DFT results

We ran r2SCAN+rVV10 on AlMe2(OiPr) adsorbed on α-cristobalite SiO2(101) with 4.9 Si-CH3 per nm² (coverage 0.61 per nm², intact) (remark: not checked against measurements; counts from the monomer, though the vapour can be largely dimers) and found that its adsorption energy, negative when adsorption is favourable is -0.50 eV.